triclinic ZrTi2O6 in P1 by r2SCAN meta-GGA → largest squared electromechanical coupling factor for thickness-shear vibration 0.5 %, maximum effective transverse piezoelectric coefficient e31,f 0.59 C/m2, highest piezoelectric harvester figure of merit 0.68 GPa
hexagonal PtO2 in P6_3mc by r2SCAN+rVV10 and r2SCAN → largest squared electromechanical coupling factor for thickness-shear vibration 0.5 %, maximum effective transverse piezoelectric coefficient e31,f 0.13 C/m2, highest piezoelectric harvester figure of merit 0.24 GPa
tetragonal InAlSb2 in P-4m2 by r2SCAN+rVV10 and r2SCAN → largest squared electromechanical coupling factor for thickness-shear vibration 0.2 %, maximum effective transverse piezoelectric coefficient e31,f 0.09 C/m2, highest piezoelectric harvester figure of merit 0.1 GPa
monoclinic Mg3TeSe2 in Cc by r2SCAN+rVV10 and r2SCAN → largest squared electromechanical coupling factor for thickness-shear vibration 3.2 %, maximum effective transverse piezoelectric coefficient e31,f 0.22 C/m2, highest piezoelectric harvester figure of merit 0.8 GPa
tetragonal MgBeSn2As4 in I-4 by r2SCAN+rVV10 and r2SCAN → largest squared electromechanical coupling factor for thickness-shear vibration 0.0 %, maximum effective transverse piezoelectric coefficient e31,f 0.07 C/m2, highest piezoelectric harvester figure of merit 0 GPa
SrHfSi2O7 in C2 by r2SCAN meta-GGA → largest squared electromechanical coupling factor for thickness-shear vibration 5.0 %, maximum effective transverse piezoelectric coefficient e31,f 1.07 C/m2, highest piezoelectric harvester figure of merit 9.2 GPa
BaGaGeH in P3m1 by r2SCAN meta-GGA → largest squared electromechanical coupling factor for thickness-shear vibration 0.9 %, maximum effective transverse piezoelectric coefficient e31,f 0.50 C/m2, highest piezoelectric harvester figure of merit 1.5 GPa
Mg2FeNbO6 in R3 by r2SCAN+U and HSE06 → largest squared electromechanical coupling factor for thickness-shear vibration 17.6 %, maximum effective transverse piezoelectric coefficient e31,f 1.64 C/m2, highest piezoelectric harvester figure of merit 13.2 GPa
In2Se3 in Cc by r2SCAN+rVV10 and r2SCAN → largest squared electromechanical coupling factor for thickness-shear vibration 2.8 %, maximum effective transverse piezoelectric coefficient e31,f 0.25 C/m2, highest piezoelectric harvester figure of merit 0.64 GPa
tetragonal MgBeSe2 in I-42d by r2SCAN meta-GGA → largest squared electromechanical coupling factor for thickness-shear vibration 0.4 %, maximum effective transverse piezoelectric coefficient e31,f 0.17 C/m2, highest piezoelectric harvester figure of merit 0.4 GPa
tetragonal KGa3 in I-4m2 by r2SCAN meta-GGA → largest squared electromechanical coupling factor for thickness-shear vibration 0.2 %, maximum effective transverse piezoelectric coefficient e31,f 0.12 C/m2, highest piezoelectric harvester figure of merit 0.06 GPa
hexagonal Dy3CuSiS7 in P6_3 by r2SCAN meta-GGA → largest squared electromechanical coupling factor for thickness-shear vibration 15.5 %, maximum effective transverse piezoelectric coefficient e31,f 1.33 C/m2, highest piezoelectric harvester figure of merit 10.3 GPa